Computed values

crystal, space group, case, theory, remark, result
amorphous In-Ga-Zn-O (In:Ga:Zn = 4:2:3), -, "O atom (bonded to 1 In, 1 Ga and 2 Zn; 3.84 Å from the defect) at interstitial H (charge +1; as a hydroxyl; nearest metals Zn at 2.5 Å, In at 2.6 Å, Ga at 2.6 Å, In at 3.3 Å and Ga at 3.4 Å)", HSE06 on r2SCAN geometries, such values missed their lab check; a learned potential made the glass; includes a lasting rearrangement of the glass, NQCC C_Q for ¹⁷O 1.21 MHz
monoclinic HfO2, P21/c, "interstitial Hf, charge +2, atom: O with 4 Hf at 2.11 to 2.22 Å, 2.1 Å from the defect", r2SCAN ΔSCF, such values missed their lab check, O 1s XPS chemical shift vs. the equivalent site in the defect-free crystal 0.84 eV; O 1s BE shift referenced to the mean over O sites in the pristine host 0.59 eV; initial-state contribution to the O 1s core-level shift relative to the same site in the perfect crystal 1.00 eV; final-state term of the O 1s CLS (referenced to the equivalent site in the defect-free bulk) -0.16 eV
O vacancy near the amorphous HfO2/amorphous In3GaZn2O8 interface, -, "6.3 Å into the amorphous In3GaZn2O8 from interface 2, total charge 0, reaction: the O vacancy + H2 → 2 H on its cations", HSE06, one path at one site in one model; may include a change elsewhere in the stack; not checked against measurements, "energy of the initial state with respect to the neutral site plus free H2 0.45 eV; relative energy of the transition state (zero: separated neutral site and H2 gas molecule) 1.17 eV; final-state energy on the reaction path, measured from the unreacted neutral site and isolated H2 0.09 eV"
amorphous In-Ga-Zn-O (In:Ga:Zn = 5:1:3), -, "O atom (bonded to 3 In and 1 Ga; 3.70 Å from the defect) at interstitial H (charge -1; as H on metal; nearest metals In at 1.9 Å, In at 1.9 Å, In at 2.5 Å, In at 2.8 Å and Zn at 3.3 Å)", r2SCAN, "not checked against measurements; a learned potential made the glass; usually not the lowest form at this charge; without the cell's charged background, about 0.2 eV higher per unit of positive charge; with the core hole its sign may differ", "O 1s binding energy shift in the initial-state approximation, relative to the O mean in the pristine film 0.25 eV; defect-induced initial-state shift in the O 1s binding energy of the same atom -0.12 eV"